DFT results

[r2SCAN] TaV2C2 [R-3m], neutral C vacancy, C-rich: formation energy = 1.47 eV
[r2SCAN] GeIn14Mg9S32 [Cmm2], neutral indium vacancy, In-rich limit: formation energy = 4.81 eV
[r2SCAN] cristobalite-type boron arsenate, neutral oxygen vacancy, O-rich limit: formation energy = 2.73 eV
[r2SCAN] MnPd12Zr3 [P4/mmm], neutral zirconium vacancy, Zr-rich limit: formation energy = 4.25 eV
[r2SCAN] LuBiO2 [R-3m], neutral O vacancy, O-rich: formation energy = 4.46 eV
[r2SCAN] Ni3O20Ta7 [Cmmm], neutral oxygen vacancy, O-rich limit: formation energy = 5.27 eV
[r2SCAN] Ba2BiO4 [I4/mmm], neutral oxygen vacancy, O-rich limit: formation energy = 1.85 eV
[r2SCAN] Ca3NaS3Si [Pban], neutral sulfur vacancy, S-rich limit: formation energy = 5.12 eV
[r2SCAN] Sc2Se4Zn [P63mc], neutral selenium vacancy, Se-rich limit: formation energy = 3.25 eV
[r2SCAN] Co8CrMn7S16 [P-4], neutral sulfur vacancy, S-rich limit: formation energy = 4.06 eV
[r2SCAN+rVV10] BiCsPb2S2Se2 [R-3m], neutral lead vacancy, Pb-rich limit: formation energy = 3.24 eV
[r2SCAN] HoO6OsSr2 [I4/m], neutral oxygen vacancy, O-rich limit: formation energy = 5.24 eV
[r2SCAN] Sm2Ge2O7 (samarium pyrogermanate) [Pnma], neutral oxygen vacancy, O-rich limit: formation energy = 3.90 eV
[r2SCAN+rVV10] Ba4Sr12LaSbS16 [P-1], neutral S vacancy, S-rich: formation energy = 5.32 eV
[r2SCAN] CaIn7Pt2 [I4/mmm], neutral indium vacancy, In-rich limit: formation energy = 1.21 eV
[r2SCAN] VNiPt2 [I4/mmm], neutral Ni vacancy, Ni-rich: formation energy = 1.02 eV
[r2SCAN+rVV10] Bi8S3 [R-3m], neutral bismuth vacancy, Bi-rich limit: formation energy = 0.20 eV
[r2SCAN] LiCr2N3 [P-3m1], neutral N vacancy, N-rich: formation energy = -0.44 eV
[PBEsol] Hf2N3Na [P-3m1], neutral nitrogen vacancy, N-rich limit: formation energy = 3.91 eV
[r2SCAN] C7Re2W5 [P-6m2], neutral carbon vacancy, C-rich limit: formation energy = 1.91 eV
[r2SCAN] YZr5N8 [I-4], neutral N vacancy, N-rich: formation energy = -1.01 eV
[r2SCAN] TiGeO4 [Pmn21], neutral O vacancy, O-rich: formation energy = 4.90 eV
[r2SCAN] BCoW [Pnma], neutral cobalt vacancy, Co-rich limit: formation energy = 2.17 eV
[r2SCAN] MgScHfN3 [Imm2], neutral N vacancy, N-rich: formation energy = 3.51 eV
[r2SCANh] InNbO4 (indium niobate) [P2/c], neutral oxygen vacancy, O-rich limit: formation energy = 4.81 eV
[r2SCAN] As3B4O16Sb [P-4], neutral oxygen vacancy, O-rich limit: formation energy = 2.10 eV
[r2SCAN+rVV10] Ir2Se3Te3 [Pmn21], neutral tellurium vacancy, Te-rich limit: formation energy = 2.61 eV
[r2SCAN] LiCa3SiS3 [I-43m], neutral S vacancy, S-rich: formation energy = 5.17 eV
[HSE06+D3] Bi2In4S9 [P21/m], neutral S vacancy, S-rich: formation energy = 2.04 eV
[r2SCAN] In2Mo4N3 [P-6m2], neutral indium vacancy, In-rich limit: formation energy = -0.28 eV
[LDA] Hf2HgN3Sc2 [P63/mmc], neutral nitrogen vacancy, N-rich limit: formation energy = 4.03 eV
[r2SCAN] Ba3Si4Te [Pnma], neutral tellurium vacancy, Te-rich limit: formation energy = 4.10 eV